Compound; Space group; Case; Theory; Remark; Result
GaPO4; I-4; (100) surface, 4.9 Å film; SCAN; doubtful: it includes the strain energy of another functional's geometry; surface energy 1.02 J/m2
Au₂Na; Fd3̄m; point defect As_Na, substitution level 1/8; GGA-PBE; -; density of states within about 0.4 eV of the Fermi level 0.294 states/eV per atom
scheelite GeO₄Zr(001) slab; -; 5.3-Å-thick slab; optB88-vdW; -; ionization energy 7.43 eV
AsGa₃N₂(010) slab; Cmc2₁; 8.9-Å-thick slab; GGA-PBEsol; -; electron affinity 4.06 eV
AlIn₄P₃Sb₂; Cm; -; PET-MAD-S 1.6 (machine-learned potential); -; volume 28.0 Å³/atom
BrC₂Y₃(112̄0) slab; P3̄m1; 7.2-Å-thick slab; LDA; -; calculated smallest direct gap 0.447 eV
SrCaPb2Ti4O12; I4/mmm; -; rVV10; doubtful: it includes the strain energy of another functional's geometry; energy of mixing from SrPbTi2O6 and CaPbTi2O6 in the P4/mmm structure 0.911 meV/atom
Mg₃Se₄Te₂Zn₃; Cm; -; GGA-PBEsol; -; volume 26.2 Å³/atom
AlAs₆Ga₅; R3; point defect S_As (site 3 of 4), substitution level 1/12; PET-OMat-S (machine-learned potential); -; substitution energy -0.12 eV
ordered Hg₀.₅Zn₀.₅Te(112̄0) slab; R3m; 8.9-Å-thick slab; RPBE; -; ionization energy 5.06 eV
quadruple perovskite Cu₃O₁₂Sn₄Sr; -; point defect Ag_Cu, substitution level 1/6; PBEsol+U; doubtful: the moment doesn't fit the electron count, so bands are partly filled on this k-mesh; "calculated widest gap near the Fermi level 1.168 eV; calculated gap between filled and empty levels 0.000 eV"
Mg3Se2S; Cmc21; (010) surface, 10.8 Å film; GGA-PBEsol; -; electron affinity 3.54 eV
CoCuIrNi; Pmm2; -; PET-OMat-S (machine-learned potential); -; energy of formation 0.06 eV/atom
Ba3CdF8; Pm; La substituting for Ba (site 1 of 3), 1 in 6; PBE+D3(BJ); -; "calculated widest gap near the Fermi level 4.203 eV; calculated gap between filled and empty levels 0.000 eV"
OsSSb(001) slab; P2₁/c; 8.7-Å-thick slab; HSE; -; work function 4.79 eV
HfO₈TiV₂; P2; -; PBE+U; -; net moment 0.17 μB/atom